{"compound": "Si(110) surface with each topmost Si atom bonded to one H atom", "system": "etch step (*Si)(*SiH)2SiH + I(g) → (*Si)(*SiH)2Si• + HI(g) (I• taking H), supercell cross-section 1.25 nm²", "method": "HSE06-D3(BJ)//r²SCAN+rVV10", "remark": "not checked against measurements; without the halogen atom's spin-orbit coupling", "adsorption energy of the pre-reaction complex (negative if exothermic) [eV]": -0.55, "E_rxn (non-interacting products minus non-interacting reactants) [eV]": 0.03}
{"compound": "α-cristobalite SiO2(101) surface with 4.9 single silanols/nm²", "system": "etch step (*O)SiF2(CH3) + HF(g) → *OH + SiF3(CH3)(g) (HF breaking the last Si-O back bond), supercell cross-section 1.63 nm²", "method": "r²SCAN+rVV10", "remark": "not checked against measurements", "adsorption energy of the pre-reaction complex (negative if exothermic) [eV]": -0.61, "E_rxn (non-interacting products minus non-interacting reactants) [eV]": -0.08, "reaction energy ΔEr (free reactants to adsorbed products, desorption excluded) [eV]": -0.44, "desorption energy E_des of the volatile product [eV]": 0.36}
{"compound": "otherwise Cl-covered Ge(001)-2×1", "system": "reaction GeCl4(g) → GeCl3* + Cl* (dissociative adsorption) at the two atoms of one dimer (bare Ge and bare Ge), 2.56 nm² cell", "method": "r²SCAN+rVV10", "remark": "not checked against measurements", "precursor-state adsorption energy before reaction (negative = bound) [eV]": -0.67, "energy of the product relative to the separated reactants [eV]": -1.86}